DFT results

compound	space group	case	theory	remark	highest phonon wavenumber at q = 0 (without LO–TO splitting) [cm^-1]
rhombohedral CdZn4S3Te2	R3m	at 4 GPa	GGA-PBEsol	without LO-TO splitting	355
MgSiAs2	Pna21	-	HSE	without LO-TO splitting	413
orthorhombic AlInAsBi	Pmm2	-	PET-MAD-S 1.6 (machine-learned potential)	without LO-TO splitting	314
monoclinic ScHOSe	P21/m	on the lattice of YHOSe	GGA-PBEsol	without LO-TO splitting	3449
tetragonal In-Zr compound InZr3	I4/mmm	-	PET-MAD-S 1.6 (machine-learned potential)	without LO-TO splitting	199
orthorhombic V-Ta-Sn compound V2TaSn	Cmcm	on the lattice of Ti2TaSn	r²SCAN	without LO-TO splitting	247
Cu3Au-type TiPt3	-	on the lattice of HfPt3	GGA-PBEsol	without LO-TO splitting	147
tetragonal Zn2GeTe4	I-42m	+1.5% uniaxial strain along [100], other dimensions held	GGA-PBEsol	without LO-TO splitting	219
Ir2NiSi6	P-3m1	-	GGA-PBEsol	without LO-TO splitting	381
tetragonal Mg5S2Te3	I-4m2	-	r²SCAN	without LO-TO splitting	329
tetragonal Ta-Pd compound Ta5Pd2	I4/mmm	-	MACE-MPA-0 (machine-learned potential)	without LO-TO splitting	162
monoclinic C2H3AgClN	P21/m	at 4.5 GPa	HSE06+D3(BJ)	without LO-TO splitting	3173
hexagonal strontium cadmium silicide SrCdSi	P63/mmc	on the lattice of SrZnSi	HSE	without LO-TO splitting	344
monoclinic Y-Co-Sn compound Y2CoSn3	Cm	-	GGA-PBEsol	without LO-TO splitting	265
rhombohedral LaFClI	R3m	-	r2SCAN+D3(BJ)	without LO-TO splitting	304
tetragonal LuSb2O4Cl	P4/mmm	+2.4% biaxial strain in the (100) plane, other dimensions held	r2SCAN+D3(BJ)	without LO-TO splitting	563